Simulation summary

initially bare Si(100), with buckled dimers (p(2×2)), after adsorbing 1.7 HBr per nm², removal of one surface atom as SiBr2(g), 1.18 nm² cell by rev-vdW-DF2//r2SCAN+rVV10 (remark: not checked against measurements; an upper bound) => removal energy (at the easiest site found, with any ligands taken from the surface) 5.24 eV
initially bare RuO2(110), after replacing 7.7 O per nm² by 2 Cl each, removal of one surface atom as RuCl4(g), 1.18 nm² cell by r2SCAN+rVV10 (remark: not checked against measurements; a rebuilt layer, which a real surface needn't reach; an upper bound; its electronic state is in doubt) => removal energy (at the easiest site found, with any ligands taken from the surface) 3.05 eV
initially clean amorphous InGaZnO4 after adsorption of 7.7 HBr/nm², removal of one surface atom as GaBr3(g), 1.16 nm² supercell by rev-vdW-DF2//r2SCAN+rVV10 (remark: not checked against measurements; a rebuilt layer, which a real surface needn't reach; an upper bound; one patch of a glass that a learned potential made) => removal energy (at the easiest site found, with any ligands taken from the surface) 2.10 eV
rearranged model of F-containing a-SiO2 with HF adsorbed at an areal density of 1.4 nm⁻², removal of one surface atom as SiF4(g), 1.45 nm² supercell by r2SCAN+rVV10 (remark: not checked against measurements; a rebuilt layer, which a real surface needn't reach; an upper bound; one patch of a glass that a learned potential made) => removal energy (at the easiest site found, with any ligands taken from the surface) 2.16 eV
initially bare Cu(100), after adsorbing 23.7 H per nm², removal of one surface atom as CuH(g), 1.01 nm² cell by r2SCAN+rVV10 (remark: not checked against measurements; a rebuilt layer, which a real surface needn't reach; an upper bound) => removal energy (at the easiest site found, with any ligands taken from the surface) 3.48 eV
rearranged form of fluorinated monoclinic ZrO2(-111), with F, after adsorbing 3.0 HF per nm², removal of one surface atom as ZrF4(g), 1.33 nm² cell by HSE06//r2SCAN+rVV10 (remark: not checked against measurements; a rebuilt layer, which a real surface needn't reach; an upper bound) => removal energy (at the easiest site found, with any ligands taken from the surface) 1.39 eV
initially bare W(110), after adsorbing 7.1 F per nm², removal of one surface atom as W(g), 0.85 nm² cell by rev-vdW-DF2//r2SCAN+rVV10 (remark: not checked against measurements; an upper bound) => removal energy (at the easiest site found, with any ligands taken from the surface) 9.01 eV
HBr adsorbed on clean Ge(100)-p(2×2) with tilted dimers, 3.1 molecules nm⁻², removal of one surface atom as GeBr(g), 1.28 nm² supercell by RPBE//r2SCAN+rVV10 (remark: not checked against measurements; an upper bound) => removal energy (at the easiest site found, with any ligands taken from the surface) 3.68 eV
otherwise bare anatase TiO2(101) slab carrying 3.4 adsorbed HBr per nm², removal of one surface atom as H2O(g), 1.16 nm² supercell by RPBE//r2SCAN+rVV10 (remark: not checked against measurements; an upper bound) => removal energy (at the easiest site found, with any ligands taken from the surface) 0.68 eV
Br-covered Mo(110) at a coverage of 14.3 Br atoms/nm², starting from the clean surface, removal of one surface atom as MoBr5(g), 0.84 nm² supercell by rev-vdW-DF2//r2SCAN+rVV10 (remark: not checked against measurements; a rebuilt layer, which a real surface needn't reach; an upper bound) => removal energy (at the easiest site found, with any ligands taken from the surface) -0.46 eV
fluorine-covered MgO(111) starting from 13.1 bridge-bonded F per nm², after 4.4 substitutions per nm² of one O by 2 F, removal of one surface atom as MgF2(g), 0.92 nm² supercell by RPBE//r2SCAN+rVV10 (remark: not checked against measurements; a rebuilt layer, which a real surface needn't reach; an upper bound) => removal energy (at the easiest site found, with any ligands taken from the surface) 3.52 eV
hydroxylated wurtzite ZnO(0001), with 5.6 bridging OH per nm², after adsorbing 0.9 HCl per nm², removal of one surface atom as H2O(g), 1.08 nm² cell by RPBE//r2SCAN+rVV10 (remark: not checked against measurements; a rebuilt layer, which a real surface needn't reach; an upper bound; the polar slab has an unscreened field) => removal energy (at the easiest site found, with any ligands taken from the surface) 0.83 eV